compound & case & theory & remark & partial charge of the reacting Ir atom at the transition state from Bader analysis [e] & partial charge of the reacting Mo atom at the transition state from Bader analysis [e] & partial charge of the reacting Cl atom at the transition state from Bader analysis [e] \\
\hline
bare Ir(111) surface & reaction MoOCl4 → MoOCl3* + Cl*, 1.02 nm² of surface per supercell & r2SCAN+rVV10 & other bonds change too & 0.14 & 1.90 & -0.43 \\